Calculated properties

When CsRbOsF₆ (space group P312) is calculated with r2SCAN shifted to the HSE06 gap, the n_∞ is 1.45, the high-frequency dielectric constant is 2.09, the real refractive index (589 nm) is 1.46, the long-wavelength birefringence is 0.012, the optical birefringence at 589 nm is 0.012 and the direct absorption edge (α = 1 μm⁻¹) is 6.75 eV.
We ran r2SCAN+U shifted to the HSE06 gap on CoPO₄ (space group Pca2₁) and found that its n_∞ is 1.76, its high-frequency dielectric constant is 3.11, its real refractive index (589 nm) is 1.87, its long-wavelength birefringence is 0.026, its optical birefringence at 589 nm is 0.037 and its Abbe number (ν_d) is 7.6.
We ran r2SCAN shifted to the HSE06 gap on YPO₄ (space group Cmcm) and found that its n_∞ is 1.73, its high-frequency dielectric constant is 2.98, its real refractive index (589 nm) is 1.74, its long-wavelength birefringence is 0.063, its optical birefringence at 589 nm is 0.066 and its Abbe number (ν_d) is 70. Experiment gives YPO4 (I41/amd) a refractive index of 1.72. Experiment gives YPO4 (xenotime, I41/amd) a size of the birefringence of 0.096.
When RbCuCoCl₄ (space group P2₁/m) is calculated with r2SCAN+U+rVV10 shifted to the HSE06 gap, the n_∞ is 1.75, the high-frequency dielectric constant is 3.08, the real refractive index (589 nm) is 1.79, the long-wavelength birefringence is 0.110, the optical birefringence at 589 nm is 0.144 and the Abbe number (ν_d) is 23.
When C₁₂H₂₀N₁₄Ni (space group P1̄) is calculated with r2SCAN+rVV10 shifted to the HSE06 gap, the n_∞ is 1.81, the high-frequency dielectric constant is 3.27, the real refractive index (589 nm) is 1.85, the long-wavelength birefringence is 0.418, the optical birefringence at 589 nm is 0.470 and the Abbe number (ν_d) is 22.
We ran r2SCAN shifted to the HSE06 gap on CaTi2TeO8 (space group C2/m) and found that its n_∞ is 2.03, its high-frequency dielectric constant is 4.12, its real refractive index (589 nm) is 2.08, its long-wavelength birefringence is 0.180, its optical birefringence at 589 nm is 0.196 and its Abbe number (ν_d) is 28.
We ran r2SCAN+rVV10 shifted to the HSE06 gap on RbLiPbS₂ (space group C2/m) and found that its n_∞ is 2.20, its high-frequency dielectric constant is 4.85, its real refractive index (589 nm) is 2.35, its long-wavelength birefringence is 0.049, its optical birefringence at 589 nm is 0.083 and its direct absorption edge (α = 1 μm⁻¹) is 2.63 eV.
We ran r2SCAN shifted to the HSE06 gap on LiCe₂GaS₅ (space group Cmc2₁) and found that its n_∞ is 2.40, its high-frequency dielectric constant is 5.77, its real refractive index (589 nm) is 2.55, its long-wavelength birefringence is 0.093, its optical birefringence at 589 nm is 0.194 and its direct absorption edge (α = 1 μm⁻¹) is 2.29 eV.